Calculated properties

According to LDA + Landauer transport, the B20 CoSi(001) / about 10 Å of melt-quenched TiN / B20 CoSi(001) junction (the lowest in energy of 3 small samples, listed from the bottom up, close-packed rows parallel) (remark: the same calculation in r2SCAN missed its lab check on sharp joins of pure metals; a learned potential made the glass; the film is partly ordered; sensitive to the cell, as the crystal has few channels; its magnetic state is unsure) has a specific resistance for spin-up electrons of 112 fΩ m² and a spin-down specific resistance of 112 fΩ m².
At the PBEsol + Landauer transport level, the Co-substituted Σ5 (310)[001] STGB (Al site) of CsCl-type RuAl (3.55 solute atoms per nm²) (remark: the same calculation in r2SCAN missed its lab check on pure metals' clean boundaries; what a magnetic solute adds depends strongly on the functional; may not be converged) shows a specific resistance for spin-up electrons of 4.67 fΩ m² and a spin-down specific resistance of 4.79 fΩ m².
At the PBEsol + Landauer transport level, Co at the (112̄1)[11̄00] symmetric tilt boundary in hexagonal close-packed Ru (substituting for Ru, 4.77 solute atoms per nm²) (remark: the same calculation in r2SCAN missed its lab check on pure metals' clean boundaries; what a magnetic solute adds depends strongly on the functional; the functionals differ on the solute's moment; may not be converged) shows a specific resistance for spin-up electrons of 0.873 fΩ m² and a spin-down specific resistance of 0.846 fΩ m².
According to r2SCAN + Landauer transport, the (33-61) twin boundary in WC-type TaN (remark: this method missed its lab check on pure metals' clean boundaries; sensitive to the cell, as the crystal has few channels) has a specific resistance for spin-up electrons of 209 fΩ m² and a spin-down specific resistance of 694 fΩ m².
According to r2SCAN + Landauer transport, cobalt at the Σ5 [001](210) symmetrical tilt grain boundary in fcc copper (substituting for Cu, 7.0 solute atoms per nm²) (remark: this method missed its lab check on pure metals' clean boundaries; the solute hardly binds there; the solute's site lies off the boundary plane; the functionals differ widely on the added resistance; what a magnetic solute adds depends strongly on the functional) has a specific resistance for spin-up electrons of 0.318 fΩ m² and a spin-down specific resistance of 0.827 fΩ m².
At the r2SCAN + Landauer transport level, the Σ17 (410)[001] symmetric tilt grain boundary in rock-salt ZrN (remark: this method missed its lab check on pure metals' clean boundaries; its magnetic state is unsure; may not be converged) shows a specific resistance for spin-up electrons of 2.47 fΩ m² and a spin-down specific resistance of 2.47 fΩ m².
According to LDA + Landauer transport, Co at the Σ5 (001) twist grain boundary in fcc Rh (substituting for Rh, 1.38 solute atoms per nm²) (remark: the same calculation in r2SCAN missed its lab check on pure metals' clean boundaries; what a magnetic solute adds depends strongly on the functional; may not be converged) has a specific resistance for spin-up electrons of 0.893 fΩ m² and a spin-down specific resistance of 0.859 fΩ m².